Calculated properties

compound	case	functional	remark	Franck–Condon relaxation energy in charge state -1 after a vertical transition from charge state -2 [eV]	Huang–Rhys factor for lattice relaxation after the charge-state change -2 → -1, evaluated in charge state -1	effective vibrational energy ħΩ of the charge -1 state along the -1/-2 configuration coordinate [meV]	Franck–Condon relaxation energy in charge state -2 after a vertical transition from charge state -1 [eV]	Huang–Rhys factor for lattice relaxation after the charge-state change -1 → -2, evaluated in charge state -2	effective vibrational energy ħΩ of the charge -2 state along the -1/-2 configuration coordinate [meV]
monoclinic HfO2	H–H defect pair (H(i)–H(i)), spin-polarized, total moment 1 μB at charge state -1 and 0 μB at charge state -2, not the lowest-energy structure but a metastable one at charge state -1	DD-r2SCAN	one charge is never the lowest (negative U); it has rearranged away from the named sites; the pair isn't bound at some charges; such values missed their lab check	1.71	50	31	2.07	50	39